rearranged form of amorphous Si3N4 with NH2 and NH, one impact of a neutral 25 eV He atom, incident along the normal, on a line that passes 1.12 Å from N 4.2 Å below the top and 0.41 Å from Si 5.2 Å below the top, slab at 0 K, at the moment of the greatest force on the projectile; r²SCAN molecular dynamics (remark: the pseudopotentials make the closest collision's repulsion too low; one trajectory, not a mean; a learned potential made the glass); distance between the projectile and the nearest Si atom: 0.92 Å; height of the topmost host atom minus that of the projectile: 4.48 Å; kinetic energy (KE) of the impinging particle: 9.17 eV